Computed values

We ran LAK ΔSCF on r²SCAN geometries on a metal with a share of the trapped electrons at an O vacancy (charge 0) in amorphous multicomponent oxide with In, Ga and Zn cations in a mole ratio of 2:3:1 (remark: not checked against measurements; a learned potential made the glass; some sites may ionize in a larger cell; some sites include a lasting rearrangement of the glass) and found that its mean In 3d core-level binding-energy shift over the 5 sites bonded to 5 O (relative to the In mean in the defect-free film) is -0.40 eV. We ran LAK ΔSCF on r²SCAN geometries on an In atom (with a share of the trapped electrons; neighbours O at 2.10, 2.14, 2.15 and 2.24 Å; nearest metal Zn at 2.85 Å; 4.5 Å from the defect) at interstitial H (charge -1; as a hydroxyl; nearest metals In at 2.6 Å, Zn at 2.6 Å, Zn at 2.6 Å, In at 2.7 Å and In at 2.8 Å) in amorphous multicomponent oxide with In, Ga and Zn cations in a mole ratio of 2:1:2 (remark: not checked against measurements; a learned potential made the glass; it may ionize in a larger cell; metals trap two of the electrons, and in HSE06 such forms are almost never as stable as charge +1; without the cell's charged background, about 0.2 eV higher per unit of positive charge) and found that its In 3d XPS binding energy shift vs. the mean over In atoms in the defect-free film is -1.04 eV. We ran r²SCAN ΔSCF on the metal atom (of those within 4 Å) whose 1s level changes most at interstitial H (charge +1) in indium gallium oxide (amorphous, 1 In per 5 Ga) (remark: not checked against measurements; a learned potential made the glass; without the cell's charged background, about 0.2 eV higher per unit of positive charge; some sites include a lasting rearrangement of the glass) and found that its min. ΔBE(In 3d) (8 In sites, vs. mean In BE of the defect-free film) is -0.37 eV, its XPS binding-energy shift of In 3d from the indium average in the defect-free film (highest value among 8 sites where the probed atom is In) is 0.34 eV, its mean In 3d core-level binding-energy shift over the 3 sites bonded to 5 O (relative to the In mean in the defect-free film) is 0.02 eV and its mean In 3d core-level binding-energy shift over the 5 sites bonded to 6 O (relative to the In mean in the defect-free film) is -0.10 eV. When an In atom (neighbours O at 2.06, 2.13, 2.25 and 2.54 Å; H at 1.71 Å; nearest metal Zn at 3.05 Å; 1.71 Å from the defect) at an O vacancy with one H 2.8 Å away (charge -1; as H on metal; the missing O was bonded to 4 In; the metals nearest to the vacant site are In at 1.7 Å, In at 2.0 Å, In at 2.2 Å, In at 2.4 Å and Ga at 3.4 Å) in amorphous multicomponent oxide with In, Ga and Zn cations in a mole ratio of 3:2:1 is calculated with HSE06 ΔSCF on r²SCAN geometries (remark: not checked against measurements; a learned potential made the glass; it may ionize in a larger cell; metals trap two of the electrons, and in HSE06 such forms are almost never as stable as charge +1; without the cell's charged background, about 0.2 eV higher per unit of positive charge), the In 3d XPS binding energy shift vs. the mean over In atoms in the defect-free film is -0.23 eV. We ran r²SCAN ΔSCF on an In atom (neighbours O at 2.15, 2.24, 2.25, 2.26 and 2.33 Å; H at 1.77 Å; nearest metal Ga at 3.29 Å; 1.77 Å from the defect) at interstitial H (charge -1; as H on metal; nearest metals In at 1.8 Å, Ga at 2.3 Å, Ga at 2.5 Å, In at 3.0 Å and In at 3.1 Å) in amorphous In-Ga oxide (In:Ga = 1:2) (remark: not checked against measurements; a learned potential made the glass; usually not the lowest form at this charge; without the cell's charged background, about 0.2 eV higher per unit of positive charge) and found that its In 3d XPS binding energy shift vs. the mean over In atoms in the defect-free film is -0.18 eV. We ran r²SCAN ΔSCF on an In atom (with a share of the trapped electrons; neighbours O at 2.22, 2.23 and 2.26 Å; nearest metal Zn at 2.87 Å; 4.03 Å from the defect) at an O vacancy holding one H (charge -1; as H on metal; the missing O was bonded to 4 Zn; nearest metals Zn at 1.7 Å, Zn at 1.8 Å, Zn at 2.3 Å, Zn at 3.2 Å and Zn at 3.4 Å) in amorphous In-Zn oxide (In:Zn = 1:2) (remark: not checked against measurements; a learned potential made the glass; it may ionize in a larger cell; metals trap two of the electrons, and in HSE06 such forms are almost never as stable as charge +1; includes a lasting rearrangement of the glass; without the cell's charged background, about 0.2 eV higher per unit of positive charge) and found that its In 3d XPS binding energy shift vs. the mean over In atoms in the defect-free film is -0.26 eV. We ran HSE06 ΔSCF on r²SCAN geometries on an In atom (neighbours O at 2.06, 2.09, 2.11, 2.20, 2.35 and 2.35 Å; nearest metal In at 2.99 Å; 2.77 Å from the defect) at interstitial H (charge +1; as a hydroxyl; nearest metals Zn at 2.4 Å, In at 2.8 Å, In at 2.8 Å, In at 2.9 Å and In at 3.2 Å) in indium zinc oxide (amorphous, 2 In per 1 Zn) (remark: not checked against measurements; a learned potential made the glass; without the cell's charged background, about 0.2 eV higher per unit of positive charge) and found that its In 3d XPS binding energy shift vs. the mean over In atoms in the defect-free film is 0.14 eV. We ran HSE06 ΔSCF on an In atom (bonded to 5 O at 2.07 to 2.24 Å; 3.1 Å from the defect's centre; 3.3 Å into the amorphous In2O3 from the interface) at an O vacancy with added N (charge +4; spin moment 1 μB; 0.3 Å into the amorphous In2O3 from the interface) in a stack of amorphous In2O3 capped with amorphous HfO2 (remark: atoms' shifts narrowly missed their lab check; one small model of the interface; the mean of any spin-split line; includes a wider rearrangement of the stack; atoms move off their sites) and found that its ΔBE (In 3d, same atom, with defect minus without) is 0.95 eV. We ran HSE06 ΔSCF on an In atom (bonded to 4 O at 2.01 to 2.18 Å; 2.3 Å from the defect's centre; 1.1 Å into the amorphous In3GaZn2O8 from the interface) at an O vacancy (charge +2; 0.6 Å into the amorphous In3GaZn2O8 from the interface) in a stack of amorphous In3GaZn2O8 capped with amorphous Al2O3 (remark: atoms' shifts narrowly missed their lab check; one small model of the interface; includes a wider rearrangement of the stack; atoms move off their sites) and found that its ΔBE(In 3d) vs. the interior mean of defect-free amorphous In3GaZn2O8 is 1.08 eV. When an In atom (with a share of the trapped electrons; neighbours O at 2.05, 2.06 and 2.19 Å; nearest metal In at 2.82 Å; 2.88 Å from the defect) at an O vacancy holding one H (charge -1; as H on metal; the missing O was bonded to 3 In; nearest metals In at 1.7 Å, In at 2.0 Å, In at 2.3 Å, In at 2.9 Å and Zn at 3.4 Å) in indium zinc oxide (amorphous, 5 In per 1 Zn) is calculated with HSE06 ΔSCF on r²SCAN geometries (remark: not checked against measurements; a learned potential made the glass; the structure isn't a minimum in HSE06; it may ionize in a larger cell; metals trap two of the electrons, and in HSE06 such forms are almost never as stable as charge +1; without the cell's charged background, about 0.2 eV higher per unit of positive charge), the In 3d XPS binding energy shift vs. the mean over In atoms in the defect-free film is -0.44 eV. When magnesium at the gallium position adjacent to indium at the gallium position (Mg_Ga–In_Ga) in wurtzite GaN (space group #186) (charge -1, atom: In with 4 N at 2.08 to 2.13 Å, part of the defect) is calculated with PBEsol ΔSCF on r²SCAN geometries (remark: such values missed their lab check, which had only other elements), the In 3d core-level binding energy shift relative to substitutional In on the Ga site in charge state 0 is -0.46 eV. We ran HSE06 ΔSCF on r²SCAN geometries on the metal atom (of those within 4 Å) whose 1s level changes most at an O vacancy (charge +2) in amorphous multicomponent oxide with In, Ga and Zn cations in a mole ratio of 5:1:6 (remark: not checked against measurements; a learned potential made the glass; without the cell's charged background, about 0.2 eV higher per unit of positive charge; some sites aren't minima in HSE06; some sites include a lasting rearrangement of the glass) and found that its In 3d XPS binding-energy shift from the element's average in the defect-free film (mean over 14 In-occupied sites) is 0.39 eV, its min. ΔBE(In 3d) (14 In sites, vs. mean In BE of the defect-free film) is 0.07 eV, its XPS binding-energy shift of In 3d from the indium average in the defect-free film (highest value among 14 sites where the probed atom is In) is 0.78 eV, its mean In 3d core-level binding-energy shift over the 7 sites bonded to 4 O (relative to the In mean in the defect-free film) is 0.52 eV and its mean In 3d core-level binding-energy shift over the 6 sites bonded to 5 O (relative to the In mean in the defect-free film) is 0.28 eV. We ran r²SCAN ΔSCF on HSE06 geometries on an In atom (bonded to 5 O at 2.09 to 2.17 Å; 2.3 Å from the defect's centre; 1.8 Å into the amorphous In3GaZn2O8 from the interface) at an O vacancy (charge +2; 0.4 Å into the amorphous HfO2 from the interface) in a stack of amorphous In3GaZn2O8 capped with amorphous HfO2 (remark: atoms' shifts narrowly missed their lab check; one small model of the interface; includes a wider rearrangement of the stack; atoms move off their sites) and found that its ΔBE (In 3d, same atom, with defect minus without) is 0.43 eV. We ran r²SCAN ΔSCF on HSE06 geometries on an In atom (bonded to 4 O at 2.02 to 2.14 Å and 1 F at 2.10 Å; bonded to the added F; 2.7 Å into the amorphous InGaZn4O7 from the interface) at an O vacancy with added F (charge +1; 1.0 Å into the amorphous InGaZn4O7 from the interface) in a stack of amorphous InGaZn4O7 capped with amorphous Al2O3 (remark: atoms' shifts narrowly missed their lab check; one small model of the interface; includes a wider rearrangement of the stack) and found that its ΔBE(In 3d) vs. the interior mean of defect-free amorphous InGaZn4O7 is 0.54 eV. When an In atom (neighbours O at 2.13, 2.18, 2.22, 2.40 and 2.44 Å; H at 1.81 Å; nearest metal In at 3.05 Å; 1.81 Å from the defect) at interstitial H (charge -1; as H on metal; nearest metals In at 1.8 Å, In at 2.0 Å, In at 2.9 Å, In at 3.1 Å and In at 3.1 Å) in In2O3 with an amorphous structure is calculated with LAK ΔSCF on r²SCAN geometries (remark: not checked against measurements; a learned potential made the glass; usually not the lowest form at this charge; includes a lasting rearrangement of the glass; without the cell's charged background, about 0.2 eV higher per unit of positive charge), the In 3d XPS binding energy shift vs. the mean over In atoms in the defect-free film is 0.17 eV. We ran LAK ΔSCF on r²SCAN geometries on an In atom (neighbours O at 2.10, 2.14, 2.32, 2.33 and 2.44 Å; H at 1.85 Å; nearest metal In at 3.15 Å; 1.85 Å from the defect) at an O vacancy holding one H (charge +1; as H on metal; the missing O was bonded to 3 In; nearest metals In at 2.1 Å, In at 2.3 Å, In at 2.5 Å, In at 3.1 Å and In at 3.2 Å) in amorphous multicomponent oxide with In, Ga and Zn cations in a mole ratio of 4:1:1 (remark: not checked against measurements; a learned potential made the glass; without the cell's charged background, about 0.2 eV higher per unit of positive charge) and found that its In 3d XPS binding energy shift vs. the mean over In atoms in the defect-free film is 0.34 eV.